Calculated properties

At the PET-OMat-S (machine-learned potential) level, the (101̄0) surface of hexagonal UPdSn in P6₃/mmc (thickness t = 8.5 Å) shows a surface energy of 1.03 J m-2.

At the WC level, the (111) surface of cubic Ca₆Mg₂N in Fm3̄m (thickness t = 17.7 Å) (remark: doubtful: it includes the strain energy of another functional's geometry) shows a surface energy of 0.57 J m-2.

At the HSE06 hybrid DFT level, the (100) surface of tetragonal NiAsO₄ in I4₁md (thickness t = 9.3 Å) (remark: doubtful: it includes the strain energy of another functional's geometry) shows a surface energy of 0.58 J m-2.

At the DFT (PBEsol) level, the (010) surface of orthorhombic TiMo₁₁ in Cmmm (thickness t = 13.2 Å) shows a surface energy of 3.10 J m-2.

At the HSE06 hybrid DFT level, the (001) surface of orthorhombic Hf₂TaNbGe₂ in Immm (thickness t = 7.3 Å) (remark: doubtful: it includes the strain energy of another functional's geometry) shows a surface energy of 1.87 J m-2.

According to DFT (PBEsol), the (100) surface of TaIr in I41/amd (9.7 Å film) has a surface energy of 3.26 J m-2.

According to DFT (PBEsol), the (11-20) surface of Mg2Cd2S3Te in P3m1 (6.3 Å film) has a surface energy of 0.40 J m-2.

According to DFT (PBEsol), the (110) surface of cubic NiCuAl₂ in Fm3̄m (thickness t = 6.2 Å) has a surface energy of 1.49 J m-2.

According to HSE06 hybrid DFT, the (110) surface of cubic LaYAg₂ in Fm3̄m (thickness t = 10.4 Å) (remark: doubtful: it includes the strain energy of another functional's geometry) has a surface energy of 0.89 J m-2.

According to PET-OMAD-S (machine-learned potential), the (100) surface of tetragonal Pd₄Au₃Sn in I4/mmm (thickness t = 6.3 Å) has a surface energy of 1.36 J m-2.

At the PBEsol+D3(BJ) level, the (001) surface of monoclinic Ga₄SiO₈ in C2/m (thickness t = 15.1 Å) (remark: doubtful: it includes the strain energy of another functional's geometry) shows a surface energy of 1.93 J m-2.

According to EAM (force field), the (110) surface of tetragonal Zr₂TiAu in P4/mmm (thickness t = 4.4 Å) has a surface energy of 1.36 J m-2.

At the DFT (PBEsol) level, the (010) surface of monoclinic YZrSe₃ in P2₁/m (thickness t = 5.7 Å) shows a surface energy of 0.87 J m-2.

According to HSEsol, the (010) surface of monoclinic Hf₆C₅O in C2/m (thickness t = 14.6 Å) (remark: doubtful: it includes the strain energy of another functional's geometry) has a surface energy of 4.65 J m-2.

According to PET-OMAD-S (machine-learned potential), the (100) surface of tetragonal AuSn₅Sb₄ in I4/mmm (thickness t = 4.2 Å) has a surface energy of 0.35 J m-2.

According to PET-OMat-S (machine-learned potential), the (100) surface of orthorhombic ZrNi₅B₂ in Immm (thickness t = 6.7 Å) has a surface energy of 2.32 J m-2.

According to PBEsol+U+SOC, the (112̄0) surface of rhombohedral LiCrSe₂ in R3̄m (thickness t = 11.0 Å) (remark: doubtful: it includes the strain energy of another functional's geometry) has a surface energy of 0.84 J m-2.

At the HSE06 hybrid DFT level, the (100) surface of orthorhombic AlAsO₄ in Cmmm (thickness t = 6.0 Å) (remark: doubtful: it includes the strain energy of another functional's geometry) shows a surface energy of 2.24 J m-2.

According to PET-OMAD-S (machine-learned potential), the (001) surface of orthorhombic BaCa₂Sn in Cmcm (thickness t = 13.5 Å) has a surface energy of 0.48 J m-2.

According to HSE06 hybrid DFT, the (112̄0) surface of rhombohedral CaLaAsSe in R3m (thickness t = 8.6 Å) has a surface energy of 0.95 J m-2.

At the r2SCAN+SOC level, the (010) surface of CaCu2GaGe in Imm2 (12.2 Å film) (remark: doubtful: it includes the strain energy of another functional's geometry) shows a surface energy of 1.19 J m-2.

At the r2SCAN+SOC level, the (001) surface of orthorhombic Zr₂MoGe₆ in C222 (thickness t = 13.7 Å) (remark: doubtful: it includes the strain energy of another functional's geometry) shows a surface energy of 1.48 J m-2.

At the vdW-DF3-opt1 level, the (001) surface of Mg2Rh in Cmcm (13.4 Å film) (remark: doubtful: it includes the strain energy of another functional's geometry) shows a surface energy of 0.96 J m-2.

According to r2SCAN meta-GGA, the (101) surface of tetragonal NiCu₄ in I4/mmm (thickness t = 9.9 Å) has a surface energy of 2.03 J m-2.